Calculated properties

WC run on Si3C in R3m, (11-20) slab, thickness t = 9.9 Å finished: E_surf = 1.02 J/m^2
MACE-MPA-0 (machine-learned potential) run on ZrHfPb2O6 in Imm2 (remark: doubtful: the cell and its end members may not have kept one structure) finished: alloy formation enthalpy from the Amm2 parent compounds PbZrO3 and PbHfO3 = 1.094 meV atom⁻¹
PBE+D3 run on AlBP2 in C2/m, (100) slab, thickness t = 5.9 Å (remark: doubtful: it includes the strain energy of another functional's geometry) finished: E_surf = 0.88 J/m^2
LDA run on cubic TiSrO3, neutral Sr-on-Ti antisite defect (Sr_Ti), supercell size: 35 atoms, reference: pure elements (remark: doubtful) finished: formation energy E_f = 9.72 eV